Computed values

Q: What does PBEsol ΔSCF on r2SCAN+rVV10 geometries give for a surface Rh atom (bonded to H and 9 Rh, and to C of the adsorbate; 0.1 Å above the adsorbate-free surface's top heavy atom; one of 2 alike) beside the adsorbed product of the step Me* → CH2* + H* (earlier: Me is adsorbed alone) on adsorbate-free Rh(111) (coverage 1.01 per nm²) (remark: the product may have lower forms)?
A: The core-level Rh 3d5/2 binding energy (from the Fermi level, calibrated to one measured line) is 307.09 eV and the core-level Rh 3d5/2 binding-energy shift (relative to the substrate's own line) is -0.13 eV.